First-principles data

| Formula | Symmetry | Method | Interband ε2 (0.5 eV) | Interband ε2 (0.75 eV) | Interband ε2 (1 eV) | Interband ε2 (1.25 eV) | Interband ε2 (1.5 eV) | Interband ε2 (2 eV) |
|---|---|---|---|---|---|---|---|---|
| tetragonal La4PdGe2 | I-42d | DFT (r2SCAN) | 33 | 23 | 23 | 24 | 22 | 20 |